Task: estimate the r2SCAN result for Ba3Y2P4 in #15.
Answer: magnetic moment 0.0 Bohr magnetons per atom

Q: What does r²SCAN+rVV10 give for NiAu4S3 in Pm (remark: the magnetic order is undecided)?
A: The magnetic moment is 0.0 Bohr magnetons per atom.